DFT results

6L MoS2 with AbA/CaC/BcB/CaC/AbA/BcB stacking, sites lettered from the bottom, anions in capitals / HSE06 on r²SCAN+rVV10 geometries (remark: not checked against measurements) / share of the conduction band minimum on layer 5 from the bottom: 0.00 % / share of the conduction band minimum on layer 6 from the bottom: 0.00 %
WSe2 multilayer of 6 layers in the AbA BcB CaC BcB CaC AbA stacking order, sites lettered from the bottom, anions in capitals / HSE06 on r²SCAN+rVV10 geometries (remark: not checked against measurements) / share of the conduction band minimum on layer 5 from the bottom: 12 % / share of the conduction band minimum on layer 6 from the bottom: 3 %